Computed values

- (001)-oriented MnP-type nickel germanide surface, 8.8 Å film: DFT (PBE) nearest-neighbor distance averaged over all atoms 2.363 Å, extent of the slab's atomic coordinates along the surface normal 7.668 Å, minimum nearest-neighbour distance 2.351 Å